- Co1 Fe2 Ni2 (No. 107): MACE-MPA-0 (machine-learned potential) E$_{form}$ 0.01 eV atom⁻¹
- C2 Co1 Fe1 Lu2 (No. 47): GGA-PBEsol E$_{form}$ -0.34 eV atom⁻¹
- WVSe3Te (P3m1): SCAN (remark: doubtful: it includes the strain energy of another functional's geometry) E$_{form}$ -0.51 eV atom⁻¹
- Al3 Au3 Ni2 (No. 99): MACE-MPA-0 (machine-learned potential) E$_{form}$ -0.30 eV atom⁻¹
- Cs3 Mn8 O17 (No. 12): PBE+U E$_{form}$ -1.79 eV atom⁻¹
- ordered In$_{0.5}$Ga$_{1.5}$O$_3$ (No. 148), R$\bar{3}$ chemical order, 50% hetero-pairs: GGA-PBEsol E$_{form}$ -1.85 eV atom⁻¹
- CsSrI3 (Pm-3m): PET-OMat-S (machine-learned potential) E$_{form}$ -1.77 eV atom⁻¹
- ordered Ga$_{0.75}$Al$_{0.25}$As (No. 8): GGA-PBE (remark: doubtful: it includes the strain energy of another functional's geometry) E$_{form}$ -0.35 eV atom⁻¹
- Ge1 Ta1 (No. 194): rev-vdW-DF2 (remark: doubtful: it includes the strain energy of another functional's geometry) E$_{form}$ -0.13 eV atom⁻¹
- Ti2NbVN4 (R3m): RPBE (remark: doubtful: it includes the strain energy of another functional's geometry) E$_{form}$ -1.15 eV atom⁻¹
- Au1 Co4 In3 (No. 187): GGA-PBEsol E$_{form}$ 0.40 eV atom⁻¹
- As1 Pb2 Pd3 (No. 166): r²SCAN+SOC (remark: doubtful: it includes the strain energy of another functional's geometry) E$_{form}$ -0.22 eV atom⁻¹
- rutile HfO$_2$: GGA-PBEsol E$_{form}$ -3.51 eV atom⁻¹; vs experiment: HfO2 (phase not stated): formation enthalpy -1113.7 kJ/mol
- Zn5Se4Te (I-4m2): revPBE+D3(BJ) E$_{form}$ -0.58 eV atom⁻¹
- InAlNSb (P3m1): r²SCAN+D3(BJ) (remark: doubtful: it includes the strain energy of another functional's geometry) E$_{form}$ -0.11 eV atom⁻¹
- Al3 Sb4 Y1 (No. 25): PET-MAD-S 1.6 (machine-learned potential) E$_{form}$ -0.19 eV atom⁻¹
- Pt2 Si4 Ta1 Ti1 (No. 10): vdW-DF-cx (remark: doubtful: it includes the strain energy of another functional's geometry) E$_{form}$ -0.55 eV atom⁻¹
- Hf1 O6 Sr2 Zr1 (No. 53): GGA-PBEsol (remark: doubtful: it includes the strain energy of another functional's geometry) E$_{form}$ -3.39 eV atom⁻¹
- Nb1 S4 W1 (No. 187): PBE+D3(BJ) E$_{form}$ -1.06 eV atom⁻¹
- C15 CaPt2 (Fd-3m): vdW-DF2 E$_{form}$ -1.12 eV atom⁻¹
- ordered Sc$_{0.8}$In$_{0.2}$N (No. 166): r²SCAN E$_{form}$ -1.73 eV atom⁻¹
- ordered KCl$_{0.5}$I$_{0.5}$ (No. 166): MACE-MPA-0 (machine-learned potential) E$_{form}$ -1.83 eV atom⁻¹
- Na2Li2SSe (R3m): LDA E$_{form}$ -1.26 eV atom⁻¹
- O2 Pd1 (No. 141): GGA-PBE (remark: doubtful) E$_{form}$ -0.20 eV atom⁻¹